Calculated properties

| Formula | Symmetry | Case | Theory | Remark | Result |
|---|---|---|---|---|---|
| amorphous 2:1:1 indium-gallium-zinc oxide | - | O atom (neighbours Ga at 1.90 Å (which has 3 O), Zn at 1.91 Å (4 O), In at 2.12 Å (5 O); 2.48 Å from the defect) at an O vacancy holding one H (charge -1; as H on metal; the missing O was bonded to 1 In, 1 Ga and 1 Zn; nearest metals Ga at 1.5 Å, In at 1.8 Å, Zn at 2.1 Å, In at 3.6 Å and In at 3.6 Å) | r²SCAN | such values missed their lab check; a learned potential made the glass; it may ionize in a larger cell; metals trap two of the electrons, and in HSE06 such forms are almost never as stable as charge +1 | nuclear quadrupole coupling constant C_Q of ¹⁷O 4.66 MHz; EFG asymmetry parameter η 0.62 |
| the product complex of the gas-phase ligand exchange TaH(CH3)3Cl + SiH4 → TaH2(CH3)3 + SiH3Cl | - | singlet | ωB97X-D3(BJ) | - | MBO of the extra H–Si bond between the two reactants 0.34; overall charge on the first reactant's atoms by Hirshfeld (stockholder) partitioning 0.07 e |
| *CCF<sub>3</sub> → *CCF<sub>2</sub> + *F over Ir(100) | - | - | harmonic transition-state theory on rev-vdW-DF2 | this method missed its lab check on barriers | log10 of the forward rate constant in s⁻¹ at 200 °C 2.1; log10 of the forward rate constant in s⁻¹ at 300 °C 4.1; log10 of the forward rate constant in s⁻¹ at 400 °C 5.4; log10 of the site-normalized backward rate constant in s⁻¹ at unit coverages, 300 °C 6.2 |
| gas-phase abstraction Ru(C6H6)(chd) + Br → Ru(cyclo[CH2CHCHCHCHCH])(C6H6) + HBr | - | chd: 1,3-cyclohexadiene | ωB97X-D3(BJ) | - | Hirshfeld charge of Ru in the first product 0.29 e; r_Br–H (new bond in product 2) 1.42 Å; MBO of the newly formed Br–H bond in product 2 0.99; Br Hirshfeld charge (product 2) -0.10 e |
| Al<sub>2</sub>SiO<sub>5</sub>/GaN(0001) | - | O atom (bonded to 1 Si at 1.56 Å and 1 Al at 1.73 Å with an angle of 163°; 3.3 Å from the defect's centre; 2.7 Å into the amorphous Al2SiO5 from the interface at the Ga face (0001) of GaN) at a Ga dangling bond (backed by three N) with added F (charge 0; 0.2 Å into the GaN from the interface at the Ga face (0001) of GaN) in a stack | HSE06 ΔSCF | atoms' shifts narrowly missed their lab check; one small model of the interface | O 1s BE shift (reference: mean peak position inside the amorphous Al<sub>2</sub>SiO<sub>5</sub>, defect absent) -0.76 eV |
| amorphous indium gallium oxide with an atomic In:Ga ratio of 2:1 | - | In atom (bonded to 5 O and 1 H; to 6 O without the defect; 1.95 Å from the defect) at an O vacancy holding two H (charge 0; as two H on metals; the missing O was bonded to 4 In; nearest metals In at 2.2 Å, In at 2.2 Å, In at 2.3 Å, In at 2.4 Å and Ga at 3.7 Å) | HSE06 on r2SCAN geometries | such values missed their lab check, which had only other elements; a learned potential made the glass | C_Q(¹¹⁵In) 240 MHz |
| Cu monomer on Ti(0001) | - | - | RPBE | the same calculation in r2SCAN+rVV10 missed its lab check on barriers | adatom migration barrier for hopping in the most favourable direction 0.028 eV |
| a bilayer of PtSSe (Se-Pt-S from the bottom) on GaS in AbbA BaC stacking | - | sites lettered from the bottom, anions in capitals, strained to a common lattice | HSE06 on r2SCAN+rVV10 geometries | not checked against measurements | E<sub>VBM</sub> − E<sub>vac</sub> (top-side vacuum, k at 0.03 of Γ→K) -6.914 eV; proportion of the valence-band-edge state localised in layer 1 from the bottom 0.00 %; proportion of the valence-band-edge state localised in layer 2 from the bottom 100 %; CBM energy at 0.77 of the distance from Γ to K, referenced to the top-surface vacuum level -4.650 eV; fraction of the CBM probability density in layer 1 from the bottom 1 %; fraction of the CBM probability density in layer 2 from the bottom 99 % |
| amorphous gallium zinc oxide with an atomic Ga:Zn ratio of 2:1 | - | O atom (bonded to 1 Ga and 2 Zn; 3.47 Å from the defect) at interstitial H (charge -1; as H on metal; nearest metals Ga at 1.6 Å, Ga at 3.3 Å, Ga at 3.4 Å, Ga at 3.5 Å and Ga at 3.5 Å) | r²SCAN | such values missed their lab check; a learned potential made the glass; usually not the lowest form at this charge | nuclear quadrupole coupling constant C_Q of ¹⁷O 5.31 MHz; EFG asymmetry parameter η 0.65 |
| (10-10) surface of wurtzite (P63mc) ZnO | - | in H2O at Δμ = -1.0 eV (reference: free H2O molecule at 0 K), lowest-γ termination found | r2SCAN+rVV10 | not checked against measurements | water coverage 6.0 H2O per nm² |
| NTi | No. 225 | Be solute, chemical-potential range limited by precipitation of the pure elements or by vacancies forming spontaneously, without other compounds as competing phases | PBEsol on r2SCAN geometries | the same calculation in r2SCAN missed its lab check | activation energy for Ti-vacancy-mediated diffusion at equilibrium under Ti-rich conditions, referenced to the most stable site 5.60 eV; equilibrium activation energy for diffusion by the N vacancy mechanism, relative to its most stable site (Ti-rich limit) 2.82 eV; equilibrium activation energy for diffusion by the Ti vacancy mechanism, relative to its most stable site (N-rich limit) 3.07 eV; activation energy for N-vacancy-mediated diffusion at equilibrium under N-rich conditions, referenced to the most stable site 10.44 eV |
| O vacancy near the polar 4H-SiC/SiO<sub>2</sub> interfaces (model 3) | - | 0.6 Å into the amorphous SiO2 from interface 2, the C face, (000-1), of 4H-SiC against SiO2, total charge 0, reaction: Si-C + HF → Si-F + H-C | r2SCAN+rVV10 | one path at one site in one model; may include a change elsewhere in the stack; not checked against measurements | activation barrier in the forward direction 2.48 eV; energy of the transition state relative to the final state 3.29 eV; energy difference between final and initial states, E<sub>f</sub> − E<sub>i</sub> -0.81 eV |
| rhombohedral AlLaO<sub>3</sub> | - | Fe<sub>Al</sub>, overall spin moment 4 μB when the defect charge is +1, 5 μB when it is 0 | HISS | such values missed their lab check | reorganization energy in charge state +1, from the optimized geometry of charge state 0 1.17 eV; Huang–Rhys factor for lattice relaxation after the charge-state change 0 → +1, evaluated in charge state +1 23; 1D effective phonon energy ħΩ, charge +1, +1/0 CCD 44 meV; reorganization energy in charge state 0, from the optimized geometry of charge state +1 1.47 eV; Huang–Rhys factor for lattice relaxation after the charge-state change +1 → 0, evaluated in charge state 0 29; 1D effective phonon energy ħΩ, charge 0, +1/0 CCD 46 meV |
| gas-phase ligand exchange Rh(hfac)(CO)2 + Si2H6 → RhH(CO)2 + CF3C(O)CHC(CF3)OSiH2SiH3 | - | hfac: hexafluoroacetylacetonate | ωB97X-D3(BJ) | - | d(Rh-O) for the reacting bond of reactant 1 2.05 Å; Mayer's bond order for the reacting rhodium-oxygen bond in the first-listed reactant 0.74; Rh Hirshfeld charge (first reactant) 0.25 e; internuclear distance of the reacting Si–H bond in the second reactant 1.49 Å; MBO(Si–H) for the reacting bond in the second reactant 0.95; Hirshfeld charge of the reacting Si atom in the second reactant 0.2 e |
| CoSi | No. 198 | free-standing wire, 1.32 nm across and running along [111],, modeled as a periodic Co<sub>49</sub>Si<sub>49</sub> cell of 98 atoms | RPBE on rescaled r2SCAN geometries | - | N(E<sub>F</sub>) 0.598 states/(eV atom) |
| the gas-phase reaction Co(Me-amd)3 + H2O → Co(OH)(Me-amd)2 + HMe-amd | - | Me-amd: N,N'-dimethylacetamidinato | transition-state theory on r2SCAN-D4//PBE0-D3(BJ) | not checked against measurements; the saddle lies below the separated products; the program warned about an electronic state; the products need a change of spin; the barrier from the reactants' complex may be much higher | log10(k<sub>obs</sub>/s⁻¹) under pseudo-first-order conditions, 100 Pa co-reactant, 200 °C -1.9; log10(k<sub>obs</sub>/s⁻¹) under pseudo-first-order conditions, 100 Pa co-reactant, 300 °C -1.0; log10(k<sub>obs</sub>/s⁻¹) under pseudo-first-order conditions, 100 Pa co-reactant, 400 °C -0.4 |
| La<sub>2</sub>O<sub>3</sub>(0001) (hexagonal, hydroxylated, 10.0 OH/nm²) | - | Ti atom (in C4H13N2OTi; bonded to O and 2 N, and to 2 O of the surface) of the adsorbed product of the step O-Ti(NMe2)3* + H2O → O-Ti(NMe2)2(OH)* + HNMe2 (earlier: Ti(NMe2)4 binds at O-H and loses NMe2 as HNMe2), coverage = 0.83/nm2 | r2SCAN on r2SCAN+rVV10 geometries | one of several forms of this termination; the surface is metastable, as it has a lower form; the product may have lower forms | initial-state Bader charge of Ti (no core hole) 2.16 e |
| bare Pd(111) | - | reaction H2 → H* + H* (dissociative adsorption), 1.05 nm² cell | rev-vdW-DF2//r2SCAN+rVV10 | r2SCAN+rVV10 missed its lab check on barriers; its electronic state is in doubt | activation barrier from the adsorbed state 0.03 eV; transition state energy with respect to the isolated reactants -0.20 eV; ΔE‡_rev 0.86 eV; overall kinetic barrier (largest cumulative energy climb between any state and a later one) 0.03 eV |
| pristine Rh(111) | - | C atom (bonded to H, 2 C and Hf, and to Rh of the surface) of intact adsorbed HfCp(NMe2)3, coverage = 1.01/nm2 | r2SCAN ΔSCF on r2SCAN+rVV10 geometries | not checked against measurements; partly dissociated, with a bond stretched by over 18% | core-level C 1s binding-energy shift (relative to C bonded to H, 2 C and Hf in gaseous HfCp(NMe2)3, after adding the adsorbate-free surface's work function) -0.27 eV; initial-state part of the C 1s shift (relative to C bonded to H, 2 C and Hf in gaseous HfCp(NMe2)3, after adding the adsorbate-free surface's work function) 2.29 eV; final-state (screening) part of the C 1s shift (relative to C bonded to H, 2 C and Hf in gaseous HfCp(NMe2)3, after adding the adsorbate-free surface's work function) -2.56 eV |
| bare Co(0001) | - | ordered monolayer of the phosphonic acid C10H6F17O3P (R-PO(OH)2 → RPO3H* + ½ H2, R = 1H,1H,2H,2H-perfluorodecyl), 2.72 molecules per nm², 1 per cell | BEEF-vdW on rev-vdW-DF2 geometries | not checked against measurements | SAM formation energy per molecule vs the unfunctionalized surface and gas-phase precursor (negative if exothermic) -1.68 eV; WF of the uncoated surface 5.14 eV |
| GaInO<sub>4</sub>Zn | No. 160 | Si<sub>O</sub>, ordered model, O site with 1×Zn + 3×In coordination, q = +4 e, Si moves off the site into a vacancy-plus-interstitial-like geometry, carrier scattering neglected, 1×10²⁰ defects per cm³, average over directions | PBEsol (partly with r2SCAN force constants) + T-matrix and Boltzmann transport | the same calculation in r2SCAN missed its lab check on dopants that give free carriers; the defect's scattering is probably a little low; the real, disordered material conducts heat much less well; probably a little high, from the phonon mesh; rough, as an atom is too loosely held to be harmonic | κ<sub>L</sub> reduction at 300 K 53 %; excess thermal resistivity at 300 K 49 m K/kW |
| amorphous indium gallium oxide with an atomic In:Ga ratio of 1:2 | - | O atom (bonded to 3 Ga; 2.57 Å from the defect) at an O vacancy (charge +2; the missing O was bonded to 2 Ga; nearest metals Ga at 1.9 Å, Ga at 2.7 Å, Ga at 2.8 Å, In at 2.8 Å and Ga at 3.1 Å) | r²SCAN | such values missed their lab check; a learned potential made the glass | nuclear quadrupole coupling constant C_Q of ¹⁷O 6.66 MHz; EFG asymmetry parameter η 0.14 |
| Cl occupying the oxygen site in a-Ga<sub>2</sub>O<sub>3</sub> | - | O site, originally CN = 3 with r(O–Ga) = 1.83, 1.91, 1.92 Å | HSE06 (relaxed in HSE06) | a learned potential made the glass; not checked against measurements; one site in one model; may include the glass's own relaxation | Fermi level, counted upwards from the conduction band minimum, at which the ion takes two electrons and parts into a neutral O vacancy and a distant ion (charge +1) -0.28 eV |
| Pt(CH<sub>2</sub>CHCH<sub>2</sub>)<sub>2</sub> adsorbed on the Pt(111) surface | - | - | detailed balance with unit sticking on r2SCAN+rVV10//rev-vdW-DF2 | the same calculation in rev-vdW-DF2 missed its lab check on binding energies | base-10 logarithm of the desorption rate constant in s⁻¹ at 200 °C -21.6; base-10 logarithm of the desorption rate constant in s⁻¹ at 300 °C -14.6; base-10 logarithm of the desorption rate constant in s⁻¹ at 400 °C -9.7 |
| the aqueous cleavage of the Si-H bond of Si(SiH3)F2-H (a cluster model of silicon) by water (helped by NH3) | - | 3 further explicit waters, etchant at 1 mol/L, associative path | LC-ωPBE-D3(BJ)/SMD//B3LYP-D4 | this method missed its lab check; the change with temperature is unreliable | common logarithm of the transition-state theory (TST) rate per bond per second in 1 molar etchant at 80 °C 3.2 |
| gas-phase protolytic ligand exchange between RuCl4 and (CH3)2NNH2 forming Ru(CH3N(CH3)NH)Cl3 and HCl | - | - | PW6B95-D3(BJ)//ωB97X-D3(BJ) | the same calculation in ωB97M-V missed its lab check on activation energies; a ground state's spin is unsure | activation enthalpy at 298 K relative to the separated reactants on the singlet surface -62.7 kJ mol⁻¹ |
| the aqueous cleavage of the Si-N bond of Si(NH2)2F-NHSiH3 (a cluster model of silicon nitride) by OH⁻ | - | 6 further explicit waters, etchant at 1 mol/L, associative path | PBE0-D3(BJ)/SMD//B3LYP-D4 | this method missed its lab check | Gibbs free energy of the reactant complex relative to the separated reactants at 25 °C 21.8 kJ mol⁻¹; G<sub>rel</sub> of the Si–O bond-forming, H-transfer transition state TS1 (25 °C, zero at separated reactants) 47.3 kJ mol⁻¹; Gibbs free energy at 25 °C of adduct intermediate Int1 referenced to the infinitely separated reactants -14.0 kJ mol⁻¹; ΔG‡(TS2, H transfer) measured from the separated reactants at 25 °C 13.6 kJ mol⁻¹; relative Gibbs energy of the adduct INT2 (25 °C, separated reactants as zero) 15.1 kJ mol⁻¹; relative free energy of the product complex (PC) at 25 °C, with the sum of the isolated reactants set to zero -47.2 kJ mol⁻¹ |
| amorphous In-Ga oxide (In:Ga = 1:5) | - | O atom (bonded to 1 In and 2 Ga; 3.21 Å from the defect) at an O vacancy (charge +2; the missing O was bonded to 1 In and 2 Ga; nearest metals Ga at 1.7 Å, Ga at 2.3 Å, In at 2.5 Å, Ga at 3.0 Å and Ga at 3.2 Å) | r²SCAN | not checked against measurements; a learned potential made the glass; without the cell's charged background, about 0.2 eV higher per unit of positive charge; with the core hole its sign may differ | initial-state chemical shift of the O 1s binding energy from its mean in the defect-free film -0.04 eV; initial-state O 1s core-level binding energy shift relative to the same atom in the defect-free structure -0.11 eV |
| polar orthorhombic (Pca21) ZrO2 with Lu on 6.25% of the cation sites and compensating vacancies on 1.56% of the O sites | - | (111) film at -2% biaxial strain, one quasi-random Zr30Lu2O63 cell, uniform polarization reversal with oxygen crossing the cation planes, through Pbcm | GGA-PBEsol | the same calculation in r2SCAN+rVV10 missed its lab check; real films switch at far lower fields | forward intrinsic coercive field (maximum-slope estimate from the switching path) 15.1 MV/cm; E<sub>c</sub> (intrinsic, max. path slope, backward) 13.8 MV/cm |
| α-AlF3(11-20) | - | ligand transfer F* + Hhfac → hfac* + HF, which hands hfac to a top Al atom (originally bonded to 5 F), 1.39 nm² cell | ωB97M-V//r2SCAN+rVV10 | r2SCAN+rVV10 missed its lab check on barriers | intrinsic activation energy (relative to the adsorbed reactant) 1.34 eV; TS energy relative to separated reactants -0.53 eV; E<sub>a</sub>,rev (from the adsorbed products) 0.33 eV |
| aqueous silicon–silicon bond oxidation in the Si(OH)<sub>3</sub>–SiF<sub>3</sub> cluster model of Si with peracetic acid as the oxidizer | - | stepwise oxidative pathway, 1 M etchant, 3 added explicit waters | r2SCAN-D4/SMD//B3LYP-D4 | this method missed its lab check | effective activation Gibbs energy at 25 °C (maximum rise above the lowest preceding minimum, reactants included) 12.1 kJ mol⁻¹; common logarithm of the transition-state theory (TST) rate per bond per second in 1 molar etchant at 25 °C 10.7 |
| NbSi2 | P6222 | B migration by the interstitial mechanism, in the fastest direction, within the (001) plane | PBEsol + harmonic transition-state theory on rescaled r2SCAN geometries and vibrations | not checked against measurements | log₁₀[D(100 °C)/(m² s⁻¹)] -35.2; log₁₀[D(400 °C)/(m² s⁻¹)] -22.0; log₁₀[D(800 °C)/(m² s⁻¹)] -15.9; Arrhenius activation energy E<sub>a</sub> of diffusion at 400 °C 2.18 eV; log10 of the diffusion pre-exponential factor D<sub>0</sub> (m²/s) at 400 °C -5.7 |